DFT results

Task: estimate the ωB97M-V/SMD//B3LYP-D4 with no outer waters result for aqueous [Sb(C2H4NO2)(OH)2(H2O)] (roughly square pyramidal, singlet, ligand bound by 1 amine N and 1 carboxyl O; ligand, in any protonation state: glycinate).
Answer: highest occupied orbital eigenvalue εH -9.372 eV, lowest unoccupied molecular orbital (LUMO) energy (state may be diffuse) 0.823 eV, implicit solvation energy -136.2 kJ/mol and net dipole moment 10.82 D

Task: estimate the CCSD(T)//ωB97X-D3(BJ) result for the gas-phase dissociation SiH(OH) → Si(OH) + H (remark: not checked against measurements).
Answer: bond dissociation energy (BDE) at 0 K 3.15 eV

Task: estimate the HISS result for N_O in amorphous In-Ga-Zn-O (In:Ga:Zn = 2:1:3) (at the oxygen site bound to zinc at 1.98 and 2.08 Å and to indium at 2.17 and 2.22 Å prior to defect formation) (remark: a learned potential made the glass; not checked against measurements, and a related check on crystals missed; one site in one model).
Answer: (1+/1-) transition level below the conduction band 1.27 eV and (1+/1-) transition level above the valence band 1.88 eV

Q: What does r2SCAN+rVV10 give for calcium- and silicon-codoped wurtzite Al0.75Sc0.25N, with 2.08% and 2.08% of cation sites occupied, respectively (fully relaxed, single Al34Sc12SiCaN48 SQS)?
A: The effective coordination number around Si is 4.0, the average length of bonds to Si is 1.788 Å, the effective coordination number around N is 3.7 and the average length of bonds to N is 1.928 Å.

Q: What does ωB97M-V//r2SCAN+rVV10 give for CF3 on α-cristobalite SiO2(101) with 4.9 single silanols per nm² (coverage 0.61 per nm², reacted: split into CHOF2 (with OH from the surface, unbound) and F (on Si), 1 C-F bond opened) (remark: the same calculation in r2SCAN+rVV10 missed its lab check; other products may be lower)?
A: The ΔE_ads, reactive, from the gas phase (exothermic < 0) is -1.08 eV.

Task: estimate the r2SCAN on r2SCAN+rVV10 geometries result for a Mo atom (in C5MoO5; bonded to 5 C, and to 2 Pt of the surface) of the adsorbed product of the step Mo(CO)6 → Mo(CO)5* + CO* on bare Pt(111) (coverage 0.94 per nm²) (remark: the program warned about the relaxation's electronic state; the product may have lower forms).
Answer: atoms-in-molecules (AIM) charge on Mo in the ground state 1.42 e, QTAIM charge of Mo in the presence of the core hole, including the hole's charge 1.02 e and Bader electrons gained by the adsorbate upon core-hole creation (overestimates the charge transfer) 1.04

Q: What does transition-state theory on rev-vdW-DF2//r2SCAN+rVV10 give for the reaction HfCp(NMe2)3 → C11H22HfN3* + H* (by C-H scission; HfCp(NMe2)3 = (cyclopentadienyl)tris(dimethylamido)hafnium) at a full inhibitor layer of ethanol (bound by EtOH → C2H5O* + ½ H2; 6.7 per nm²), less one molecule per cell, on W (110), bare (surface cell area 1.48 nm², p = 10 Pa) (remark: not checked against measurements; a product has no bond to the surface, and might desorb; assumes that the H is carried off; its electronic state is in doubt; the inhibitors move aside, over an unknown barrier; the reference layer relaxed to a lower form; with estimated vibrations)?
A: The base-10 logarithm of the per-site net rate in s⁻¹ at 150 °C, assuming no competing reactions is -27.2, the base-10 logarithm of the per-site net rate in s⁻¹ at 250 °C, assuming no competing reactions is -23.3 and the base-10 logarithm of the per-site net rate in s⁻¹ at 350 °C, assuming no competing reactions is -20.7.

Task: estimate the PBEsol on HSE06 geometries result for the model's only Si atom bonded to three Si and one O in the Si0.5Ge0.5 in a stack of SiO2 on unstrained Si0.5Ge0.5(001) (remark: atoms' shifts narrowly missed their lab check; one small model of the interface; the alloy is an ordered stand-in; the frozen core made Si's shifts 12% too large in test molecules).
Answer: initial-state Si 2p binding-energy shift (relative to the mean line inside the Si0.5Ge0.5) 0.29 eV

Q: What does HSE06 on r2SCAN geometries give for an O atom (bonded to 1 In, 2 Ga and 1 Zn; 3.49 Å from the defect) at an O vacancy holding one H (charge +1; as H on metal; the missing O was bonded to 1 Ga and 2 Zn; nearest metals Ga at 1.6 Å, Zn at 2.0 Å, Zn at 2.1 Å, Zn at 3.4 Å and Ga at 3.6 Å) in low-density non-crystalline InGaZnO4 (mass density 5.24 g/cm³) (remark: such values missed their lab check; a learned potential made the glass)?
A: The ¹⁷O QCC (C_Q) is 3.90 MHz.

Q: What does TASK on r2SCAN geometries give for InAs (F-43m) with C on 3.7% of the As sites (6.6×10²⁰ cm⁻³) (periodic array of neutral dopants, at the undoped r2SCAN+rVV10 lattice, no spin-orbit coupling) (remark: the same calculation in HSE06 missed its lab check)?
A: The calculated change in Eg with doping (host-like valence edge to host-like conduction edge) is -0.149 eV.

Task: estimate the r2SCAN-D4/SMD//B3LYP-D4 result for Si–Si bond cleavage in the silicon cluster model Si(SiH3)2(OH)-SiH3 by aqueous HO2⁻ with the O–O bond left intact (3 extra explicit H2O, [etchant] = 1 M, associative pathway) (remark: this method missed its lab check).
Answer: maximum Gibbs energy rise from the reactants or any minimum to a later transition state at 25 °C 57.4 kJ/mol and log₁₀(k_TST/s⁻¹) per bond (25 °C, [etchant] = 1 M) 2.7

Q: What does r2SCAN+rVV10 give for the reaction RuCpEt(CO)2 → C9H9O2Ru* + H* (by C-H scission; RuCpEt(CO)2 = dicarbonyl(cyclopentadienyl)(ethyl)ruthenium) on pristine C54-TiSi2(001) (in-plane cell area 1.57 nm²) (remark: the slab has a lower form)?
A: The dTS(C–H) of the bond cleaved in the reaction is 1.81 Å and the minimum possible magnitude of the transition state's imaginary frequency is 36 cm^-1.

Q: What does PBEsol ΔSCF on r2SCAN+rVV10 geometries give for an O atom (in C2H5O2; bonded to H and C) of reacted acetic acid (turned into C2H5O2 (with H from the slab, on Si)) on hydrogen-passivated Si(111) surface with one H per outermost Si atom (adsorbed at a surface density of 0.87 × 10¹⁴ per cm²) (remark: not checked against measurements; other products may be lower)?
A: The O 1s core-electron binding energy shift (ΔCEBE) relative to the O with bonded neighbours H and C in AcOH vapour is -2.43 eV.

Task: estimate the r2SCAN+rVV10 result for the reaction Ru(EtCp)2 → C14H17Ru* + H* (by C-H scission, on the surface's metal atoms; Ru(EtCp)2 = bis(ethylcyclopentadienyl)ruthenium) at a full inhibitor layer of butanal (bound by butanal → C4H7O* + ½ H2; 5.6 per nm²), less one molecule per cell, on clean TiN(100) surface (in-plane cell area 1.78 nm²) (remark: not checked against measurements).
Answer: energy change of reaction from isolated reactants to adsorbed products 1.59 eV

Q: What does transition-state theory on rev-vdW-DF2//r2SCAN+rVV10 give for the reaction Ru(EtCp)2 → C14H17Ru* + H* (by C-H scission; Ru(EtCp)2 = bis(ethylcyclopentadienyl)ruthenium) at a full inhibitor layer of butylphosphonic acid (bound by BuPO3H2 → PC4H10O3* + ½ H2; 5.4 per nm²) on Cu (111), bare (surface cell area 1.48 nm², p = 10 Pa) (remark: not checked against measurements; a surface atom is drawn up, over an unknown barrier; from a constrained structure, not a true saddle; with estimated vibrations)?
A: The Arrhenius activation energy Ea with the adsorbed state as initial state, T = 250 °C is 3.18 eV, the log k (base 10, k in s⁻¹) for the surface reaction from the adsorbed state at 250 °C is -16.7 and the log10 of the fraction of impinging molecules that react at 250 °C is -31.0.

Q: What does ωB97M-V//ωB97X-D3(BJ) give for the gas-phase dissociation MoOCl(OtBu)⁺ → MoOCl + OtBu⁺ (rearranged) (remark: not checked against measurements)?
A: The reaction energy for dissociation at 0 K is 2.08 eV.

Q: What does HSE give for a substitutional gallium impurity in diamond (C) (global-minimum configuration found for each charge state)?
A: The (1+/0) donor level above the valence band is 0.07 eV, the pressure derivative of the (+1/0) level position above the valence-band maximum is 0 meV/GPa and the pressure coefficient of the depth of the (+1/0) charge transition level below the conduction band edge is 5 meV/GPa.

Task: estimate the ωB97M-V//ωB97X-D3(BJ) result for the gas-phase dissociation Fe(C4H6)(CO)3⁺ → Fe(CO)3 + 1,3-C4H6⁺ (ligand: butadiene) (remark: not checked against measurements; the double hybrid and the other functionals disagree).
Answer: reaction energy for dissociation at 0 K 3.82 eV

Task: estimate the HSE06 on r2SCAN geometries result for an In atom (bonded to 6 O; 2.53 Å from the defect) at interstitial H (charge -1; as a hydroxyl; nearest metals In at 2.4 Å, In at 2.5 Å, In at 2.5 Å, In at 2.6 Å and In at 3.1 Å) in amorphous In-Ga-Zn oxide (In:Ga:Zn = 10:1:1) (remark: such values missed their lab check, which had only other elements; a learned potential made the glass; it may ionize in a larger cell; metals trap two of the electrons, and in HSE06 such forms are almost never as stable as charge +1; includes a lasting rearrangement of the glass).
Answer: ¹¹⁵In C_Q -167 MHz

Task: estimate the r²SCAN result for an O atom (bonded to 2 In, 1 Ga and 1 Zn; 2.63 Å from the defect) at an O vacancy (charge +2; the missing O was bonded to 1 In, 1 Ga and 2 Zn; nearest metals Zn at 1.7 Å, In at 2.3 Å, Ga at 2.5 Å, Zn at 3.1 Å and Zn at 3.3 Å) in amorphous indium gallium zinc oxide with an atomic ratio of In:Ga:Zn = 1:1:2 (remark: not checked against measurements; a learned potential made the glass; includes a lasting rearrangement of the glass; without the cell's charged background, about 0.2 eV higher per unit of positive charge; with the core hole its sign may differ).
Answer: O 1s binding energy shift without final-state effects, relative to the O average in the defect-free film 0.35 eV and initial-state chemical shift of the O 1s XPS binding energy from the same atom's defect-free value 0.68 eV

Task: estimate the r2SCAN+rVV10 result for single Bi atom on freestanding 1H-WSe2 monolayer with an Se divacancy formed by removing the top and bottom Se atoms of one column (as-landed position, N_sheet = 79 with PBC).
Answer: highest occupied level relative to vacuum on the atom side -5.05 eV and E_LUMO − E_vac (atom side) -4.71 eV

Q: What does PBEsol (partly with r2SCAN force constants) + T-matrix and Boltzmann transport give for carbon-site bismuth in 4H-SiC (polytype 4H, site C_h, q = +1, carrier scattering excluded, direction-averaged) (remark: the same calculation in r2SCAN missed its lab check on dopants that give free carriers; the defect's scattering is probably a little low; from a small supercell, whose images affect the defect strongly)?
A: The κph (T = 300 K, n_def = 1 × 10¹⁷ cm⁻³) is 421 W m-1 K-1, the κL at room temperature with 1 × 10¹⁸ defects/cm³ is 393 W m-1 K-1, the kL (300 K, defect conc. 1e19 cm⁻³) is 285 W m-1 K-1 and the lattice thermal conductivity at room temperature for a defect concentration of 1 × 10²⁰ cm⁻³ is 117 W m-1 K-1.

Task: estimate the optB88-vdW//rev-vdW-DF2 result for cyclo-C(CH2)CCHCHCH_ads at the Al/Sc-terminated Al3Sc(111) surface (remark: the same calculation in rev-vdW-DF2 missed its lab check).
Answer: E_f (vs. CH4(g), H2(g)) 5.83 eV

Task: estimate the rev-vdW-DF2 result for the dissociation of adsorbed W(CO)4 into adsorbed W(CO)3 and CO on the Si-terminated (112) surface of tetragonal WSi2 (remark: this method puts whole depositions too far uphill).
Answer: ΔE of reaction with adsorbates at infinite separation -0.21 eV

Q: What does LAK on r2SCAN geometries give for an O atom (bonded to 1 Ga and 2 Zn; to 1 Ga and 3 Zn without the defect; 2.23 Å from the defect) at interstitial H (charge +1; as a hydroxyl; nearest metals Zn at 2.4 Å, Zn at 2.5 Å, In at 2.6 Å, Zn at 2.7 Å and Zn at 3.0 Å) in amorphous In-Ga-Zn oxide (In:Ga:Zn = 1:3:2) (remark: such values missed their lab check; a learned potential made the glass)?
A: The ¹⁷O QCC (C_Q) is 2.44 MHz.

Task: estimate the rev-vdW-DF2 result for the band of the Mo-Cl stretch of Cl bonded to Mo (mixed with the skeletal bend at Mo bonded to Cl and three O; one mode per cell) at the reacting site after the step O-H* + MoO2Cl2 → O-MoO2Cl* + HCl on OH/H-terminated Ge(100)-(2×1) (one of each per dimer, all OH on the same side of the dimer row) (1.3 nm² per periodic cell) (remark: the product may have lower forms).
Answer: harmonic wavenumber 404 cm^-1

Q: What does r2SCAN on r2SCAN+rVV10 geometries give for intact adsorbed (1,3-cyclohexadiene)(methylcyclopentadienyl)iridium on bare (111)-oriented iridium surface (adsorbed at a surface density of 0.98 × 10¹⁴ per cm²) (remark: partly dissociated, with a bond stretched by over 18%)?
A: The work function after adsorption is 3.45 eV.

Q: What does rev-vdW-DF2 give for an ordered monolayer of the sulfonic acid C18H38O3S (R-SO3H → RSO3* + ½ H2, R = octadecyl) on bare Ru(0001) (3.17 molecules per nm², 1 per cell)?
A: The n(gauche) for the tail bonds is 0 per cell, the average number of molecule–surface bonds is 3 per molecule and the average O–Ru bond length (molecule–surface) is 2.22 Å.

Task: estimate the r2SCAN+rVV10 result for the reaction O(surface) + 2 HF(g) → 2 F(surface) + H2O(g) on initially adsorbate-free β-Ga2O3(010) surface in a rearranged configuration, with O atoms replaced at an areal density of 10.2 nm⁻², each by 2 F (1.37 nm² slab cell) (remark: not checked against measurements; a rebuilt layer, which a real surface needn't reach).
Answer: avg. reaction energy, zero to current coverage -1.71 eV and mean differential reaction energy over the coverage step from 7.3 per nm² to this coverage -0.94 eV

Task: estimate the transition-state theory on optB88-vdW//r2SCAN+rVV10 result for bis(ethylcyclopentadienyl)ruthenium adsorbed on a full inhibitor layer of butanal (bound by butanal → C4H8O*; 0.9 per nm²) on amorphous Si3N4 film surface with NH2 and NH site densities of 4.3 and 4.3 nm⁻², respectively (in-plane cell area 1.16 nm²) (remark: not checked against measurements; one patch of a glass that a learned potential made; the slab has a lower form; with estimated vibrations).
Answer: Arrhenius activation energy of molecular desorption at 250 °C 1.18 eV, lg(k_des/s⁻¹), molecular desorption, T = 150 °C 4.2, lg(k_des/s⁻¹), molecular desorption, T = 250 °C 6.9 and lg(k_des/s⁻¹), molecular desorption, T = 350 °C 8.7

Task: estimate the r2SCAN-D4//ωB97X-D3(BJ) result for the dissociation of an isolated SiH2(AsH3) molecule into SiH(AsH3) and H⁻ upon capture of a free electron (remark: not checked against measurements).
Answer: 0 K thermochemical threshold energy 2.38 eV

Task: estimate the a mean-field microkinetic model on rev-vdW-DF2 (worse than guessing on published processes) result for the MoOF4/(CH3)3CNH2 thermal ALD process for Mo on Mo(110) (doses: 10 Pa for 2 s then 100 Pa for 10 s, with 5 s purges) (remark: this model missed its lab check; saturation is unsure, as dense layers rebuild the surface; no growth of Mo, with solid MoO2 favoured; that may be false, as this functional puts deposition too far uphill).
Answer: net Mo GPC at 100 °C 0.00 atoms/nm², net Mo GPC at 200 °C 0.00 atoms/nm², net Mo GPC at 300 °C 0.00 atoms/nm² and net Mo GPC at 400 °C 0.00 atoms/nm²